Simulation summary

At the GGA-PBEsol level, F on O's site in a stack of amorphous SiO2 between Ru(0001) electrodes with 1.1 more O per nm² (2.4 Å from the electrode's outer plane at interface 1, at a site bonded to 1 Ru + 1 Si, 10.5×10¹³ per cm²) (remark: one site in one model) shows a defect-to-electrode electron transfer (Bader charge analysis) of 0.43 and a net Bader charge of the F atom of -0.85 e.

According to r²SCAN, interstitial hydrogen in a stack of amorphous Al2O3 sandwiched between W(110) electrodes (at interface 1, 8.7 Å from the electrode's outer plane, in amorphous Al2O3, 8.8×10¹³ per cm²) (remark: one site in one model; unstable Bader basins) has a defect-to-electrode electron transfer (Bader charge analysis) of -0.43 and a net Bader charge of the H atom of -0.80 e.

At the r²SCAN level, Si_Hf in a-HfO2 between platinum electrodes with (111) surfaces (amorphous HfO2 region, 3.2 Å away from the last atomic plane of the electrode at interface 1, bonded to 6×O, 9.9×10¹³ cm⁻²) (remark: one site in one model) shows a defect-to-electrode electron transfer (Bader charge analysis) of -0.04, a d(Si–O), shortest bond of the Si atom of 1.7 Å and a net Bader charge of the Si atom of 3.31 e.

At the r²SCAN level, an O vacancy in a stack of amorphous HfO2 between TaN(001) electrodes with 4.8 more O per nm² (3.8 Å from the electrode's outer plane at interface 2, in the amorphous HfO2, at a site bonded to 3 Hf, 8.0×10¹³ per cm²) (remark: one site in one model) shows a defect-to-electrode electron transfer (Bader charge analysis) of 0.95 and a smallest Hf-Hf separation across the vacancy of 3.35 Å.

According to r²SCAN, an O vacancy in a sandwich of amorphous HfO2 between Ti3AlC(001) electrodes (amorphous HfO2 region, 9.2 Å away from the last atomic plane of the electrode at interface 1, bonded to 4×Hf, 7.2×10¹³ cm⁻²) (remark: one site in one model) has a defect-to-electrode electron transfer (Bader charge analysis) of 0.03 and a smallest Hf-Hf separation across the vacancy of 3.25 Å.

According to LAK, Al on Hf's site in a stack of monoclinic HfO2(001) between TaC(001) electrodes (interface 1, 2.2 Å from the electrode's outermost plane, site bonded to 1 C and 5 O, 7.5×10¹³ /cm²) (remark: one site in one model) has a defect-to-electrode electron transfer (Bader charge analysis) of -0.26 and a net Bader charge of the Al atom of 2.56 e.

At the HSE level, Al on Hf's site in a stack of amorphous HfO2 and amorphous SiO2 between TiN(001) electrodes with 1.7 more O per nm² (2.4 Å from the electrode's outer plane at interface 1 (with the amorphous HfO2), at a site bonded to 1 N + 6 O, 8.6×10¹³ per cm²) (remark: one site in one model) shows a defect-to-electrode electron transfer (Bader charge analysis) of -0.41 and a net Bader charge of the Al atom of 2.57 e.

According to r²SCAN, oxygen vacancy in TiN(001)/monoclinic ZrO2(010)/TiN(001) capacitor stack with 5.5 nm⁻² of additional oxygen (interface 2, 2.0 Å from the electrode's outermost plane, site bonded to 1 Ti and 2 Zr, 9.2×10¹³ /cm²) (remark: one site in one model; the defect moves or rebonds away from this site) has a defect-to-electrode electron transfer (Bader charge analysis) of 0.99 and a shortest distance d(Ti–Zr) across the vacancy site of 3.51 Å.

According to LAK, C on O's site in a stack of amorphous Al2O3 between Mo(110) electrodes with 6.2 more O per nm² (0.9 Å from the electrode's outer plane at interface 1, at a site bonded to 1 Al + 3 Mo, 8.9×10¹³ per cm²) (remark: one site in one model; the defect moves or rebonds away from this site; includes another atom's leaving its site) has a defect-to-electrode electron transfer (Bader charge analysis) of -0.44 and a net Bader charge of the C atom of -1.91 e.

According to GGA-PBEsol, interstitial nitrogen in an a-SiO2 stack contacted on both sides by TiN(001) electrodes, with an O excess of 1.7 nm⁻² (N = 8.6×10¹³ cm⁻², 2.0 Å from the electrode's outermost plane at interface 1) (remark: one site in one model) has a defect-to-electrode electron transfer (Bader charge analysis) of -1.47 and a net Bader charge of the N atom of -1.58 e.

At the r²SCAN level, the F_O defect in an MIM stack of orthorhombic Hf0.5Zr0.5O2 between W(001) electrodes (interface 2, 2.2 Å from the electrode's outermost plane, site bonded to 1 W and 2 Zr, 7.5×10¹³ /cm²) (remark: one site in one model) shows a defect-to-electrode electron transfer (Bader charge analysis) of 0.26, a d(F–Zr), shortest bond of the F atom of 2.2 Å and a net Bader charge of the F atom of -0.81 e.

At the r²SCAN level, H at O's lattice site in an m-HfO2(010) stack between TiN(001) electrodes (interface 1, 1.8 Å from the electrode's outermost plane, site bonded to 3 Hf and 1 Ti, 9.4×10¹³ /cm²) (remark: one site in one model) shows a defect-to-electrode electron transfer (Bader charge analysis) of 0.46, a d(H–Ti), shortest bond of the H atom of 1.92 Å and a net Bader charge of the H atom of -0.62 e.

At the r²SCAN level, an O vacancy in a sandwich of amorphous Ta2O5 between TiN(001) electrodes (amorphous Ta2O5 region, 7.4 Å away from the last atomic plane of the electrode at interface 1, bonded to 2×Ta, 8.6×10¹³ cm⁻²) (remark: one site in one model) shows a defect-to-electrode electron transfer (Bader charge analysis) of 0.01 and a smallest Ta-Ta separation across the vacancy of 3.95 Å.

At the GGA-PBEsol level, Si in place of Hf in a stack of (010) monoclinic HfO2 between (110) Mo electrodes (interface 1, 2.9 Å from the electrode's outermost plane, site bonded to 1 Mo and 5 O, 9.4×10¹³ /cm²) (remark: one site in one model; includes another atom's leaving its site) shows a defect-to-electrode electron transfer (Bader charge analysis) of -0.73 and a net Bader charge of the Si atom of 1.95 e.

According to r²SCAN, interstitial Cl in a stack of orthorhombic Hf0.5Zr0.5O2 between TiN(111) electrodes with 5.6 more O per nm² (1.5 Å from the electrode's outer plane at interface 1, 6.3×10¹³ per cm²) (remark: one site in one model; the defect moves or rebonds away from this site) has a defect-to-electrode electron transfer (Bader charge analysis) of 0.46, a d(Cl–Ti), shortest bond of the Cl atom of 2.45 Å and a net Bader charge of the Cl atom of -0.82 e.

At the r²SCAN level, F_O in a-HfO2 between tungsten electrodes with (110) surfaces (interface 1, 2.1 Å from the electrode's outermost plane, site bonded to 1 Hf and 3 W, 8.8×10¹³ /cm²) (remark: one site in one model; the defect moves or rebonds away from this site) shows a defect-to-electrode electron transfer (Bader charge analysis) of 0.51, a d(F–Hf), shortest bond of the F atom of 2.18 Å and a net Bader charge of the F atom of -0.81 e.

At the HSE level, the Ti_Si substitution in the Mo(110)/amorphous SiO2/Mo(110) sandwich containing 1.8 extra O per nm² (interface 1, 2.5 Å from the electrode's outermost plane, site with 4 O neighbours, 8.9×10¹³ per cm²) (remark: one site in one model; includes another atom's leaving its site) shows a defect-to-electrode electron transfer (Bader charge analysis) of -0.48 and a net Bader charge of the Ti atom of 1.81 e.

According to r²SCAN, interstitial nitrogen in an a-Al2O3 stack contacted on both sides by TiN(001) electrodes, with an O excess of 5.2 nm⁻² (N = 8.6×10¹³ cm⁻², 1.0 Å from the electrode's outermost plane at interface 1) (remark: one site in one model; includes another atom's leaving its site) has a defect-to-electrode electron transfer (Bader charge analysis) of -1.34, a length of the N atom's shortest bond, to N of 1.35 Å and a net Bader charge of the N atom of -0.99 e.

At the GGA-PBEsol level, interstitial hydrogen in a stack of amorphous Al2O3 sandwiched between Ru(0001) electrodes (N = 10.5×10¹³ cm⁻², 1.1 Å from the electrode's outermost plane at interface 1) (remark: one site in one model) shows a defect-to-electrode electron transfer (Bader charge analysis) of -0.23 and a net Bader charge of the H atom of -0.24 e.

At the r²SCAN level, interstitial oxygen in a stack of amorphous SiO2 sandwiched between Pt(111) electrodes (N = 9.9×10¹³ cm⁻², 1.0 Å from the electrode's outermost plane at interface 2) (remark: one site in one model) shows a defect-to-electrode electron transfer (Bader charge analysis) of -0.73, a d(O–Pt), shortest bond of the O atom of 2 Å and a net Bader charge of the O atom of -0.75 e.

At the r²SCAN level, Si_Hf in a-HfO2 between ruthenium electrodes with (0001) surfaces (interface 1, 3.0 Å from the electrode's outermost plane, site bonded to 5 O and 3 Ru, 10.5×10¹³ /cm²) (remark: one site in one model; includes another atom's leaving its site) shows a defect-to-electrode electron transfer (Bader charge analysis) of -0.18, a d(Si–O), shortest bond of the Si atom of 1.61 Å and a net Bader charge of the Si atom of 3.30 e.